We ran r2SCAN+rVV10 on the reaction O-H* + Al(OMe)3 → O-Al(OMe)2* + MeOH (first ligand exchange) on α-Al₂O₃(0001) hydroxylated to 15.3 bridging OH/nm² (in-plane supercell area of 1.37 nm²) and found that its ZPE contribution to Ea (from the adsorbed state) is -0.12 eV, its ZPE(TS) − ZPE(separated reactants) is -0.09 eV, its ZPE correction to E_ads (before reaction) is 0.03 eV and its zero-point vibrational energy (ZPVE) correction to the energy of reaction, from separated reactants to separated products is -0.02 eV. When the reaction Si-H* + Si3H8 → Si-SiH2(SiH3)* + SiH4 (ligand exchange on a hydrogen-ended surface) on H-terminated Si(100)-(2×1) with one H per dimer atom (in-plane supercell area of 1.18 nm²) is calculated with r2SCAN+rVV10, the ZPE contribution to Ea (from the adsorbed state) is -0.06 eV, the ZPE(TS) − ZPE(separated reactants) is -0.02 eV, the ZPE correction to E_ads (before reaction) is 0.03 eV and the zero-point vibrational energy (ZPVE) correction to the energy of reaction, from separated reactants to separated products is -0.01 eV. When the etch step (*O)3Si(OH) + HF(g) + NH3(g) → (*O)3SiF + H2O(g) + NH3(g) (HF replacing OH, with NH3 as the proton's relay) on α-cristobalite SiO2(101) with 4.9 single silanols per nm² (1.63 nm² cell) is calculated with r2SCAN+rVV10 (remark: other bonds change too; the saddle covers only a later part of the step), the ΔE_ZPE for the barrier measured from the adsorbed state is -0.05 eV. We ran r2SCAN+rVV10 on the reaction InCl3(g) → InCl2* + Cl* (dissociative adsorption; the two halves go to neighbouring atoms of two dimers in one row) at whichever two nearby dimer atoms give the lowest path (bare Ge and bare Ge) on bare germanium (001) wafer surface, 2×1 reconstructed (A = 2.56 nm² per surface cell) (remark: the saddle may be that of another motion) and found that its ZPE(TS) − ZPE(adsorbed state) is -0.01 eV and its ZPE correction to the apparent activation barrier, measured from the separated reactants is 0.02 eV. We ran r2SCAN+rVV10 on the reaction O-H* + GaMe3 → O-GaMe2* + CH4 (first ligand exchange) on hydroxylated anatase TiO2(001), with 4.7 terminal OH per nm² (1.28 nm² cell) and found that its ZPE(TS) − ZPE(adsorbed state) is -0.10 eV, its ZPE correction to the apparent activation barrier, measured from the separated reactants is -0.04 eV, its ΔZPE_ads before reaction is 0.06 eV and its zero-point correction to ΔE_rxn, from the separated reactants to the separated products is 0.04 eV. When the etch step (*Ge)2(*GeH)Si(OH) + H2O(g) + H2O(g) → (*Ge)2Si(OH)2 + *GeH2 + H2O(g) (H2O breaking the Si-Ge dimer bond, with a second H2O as the proton's relay) on dimerized Si₀.₅Ge₀.₅(100) with OH at the Si end and H at the Ge end of each dimer, on alternating sides of the row (Si center, neighbors before reaction O (1.66 Å), Ge (2.39 Å), Ge (2.39 Å) and Ge (2.46 Å), scission of the 2.46 Å bond, 1.22 nm² cell) is calculated with r2SCAN+rVV10 (remark: one random arrangement of the alloy), the zero-point vibrational energy (ZPVE) correction to the barrier height from the adsorbed state is -0.05 eV, the change in zero-point energy from the separated reactants to the transition state is 0.15 eV, the ΔE_ZPE (coadsorption of both molecules, before reaction) is 0.20 eV and the change in zero-point energy from isolated reactants to isolated products is 0.01 eV. When the reaction O-H* + GaBr3 → O-GaBr2* + HBr (first ligand exchange) on hydroxylated β-Ga₂O₃(010) surface (5.8 terminal OH nm⁻², 5.8 bridging OH nm⁻²) (A = 1.37 nm² per surface cell) is calculated with r2SCAN+rVV10 (remark: the saddle may be that of another motion), the ΔZPE of the activation barrier (from an intermediate) is -0.13 eV and the ZPE correction to the apparent activation barrier, measured from the separated reactants is -0.12 eV.